Calculated properties

| crystal | system | method | remark | activation barrier from the adsorbed state [eV] | E$_{TS}$ − E(separated reactants) [eV] |
|---|---|---|---|---|---|
| clean Mo(110) | reaction PhPO3H2 → C6H6O3P* + H* (by C-H scission; PhPO3H2 = phenylphosphonic acid), cell footprint 1.12 nm² | RPBE//r2SCAN+rVV10 | r2SCAN+rVV10 missed its lab check on barriers | 0.89 | -0.54 |